Calculated properties

| Crystal | Case | Theory | Remark | Transition level below conduction band (0/-2) [eV] | Transition level below conduction band (0/-1) [eV] | Transition level below conduction band (-1/-2) [eV] |
|---|---|---|---|---|---|---|
| an interstitial O2 molecule in amorphous Ga2O3 | mean over sites beside voids | HSE06 (relaxed in HSE06) | a learned potential made the glass; not checked against measurements, and a related check on crystals missed | 1.05 | 0.92 | 1.17 |